Simulation summary

crystal  case  method  remark  isotropic ¹⁷O hyperfine coupling a [MHz]  axial ¹⁷O hyperfine coupling b (A∥ = a + 2b) [MHz]
m-hafnium oxide  hafnium-site calcium next to an interstitial copper atom (Ca_Hf–Cu_i), charge 0, spin 1/2, about C1 symmetry, nucleus: O with 1 Cu at 1.93 Å and 3 Hf at 2.14 to 2.21 Å, 1.93 Å from the atom with the most spin  r2SCAN on HSE06 geometries  in a test radical the isotropic part was over 25% off the all-electron value  -35.8  -17.4